Simulation summary

At the PBEsol+DMFT at 600 K with a fixed double counting, paramagnetic level, HfMnSi in Pnma shows a paramagnetic DMFT band gap of 0.0 eV, a largest instantaneous local magnetic moment along one axis from DMFT of 2.67 μB and a largest long-lived local moment along one axis in paramagnetic DMFT of 1.97 μB.
According to r²SCAN+D4, Sb2SiTe4 in R-3m has a ΔH_f of -0.01 eV/atom.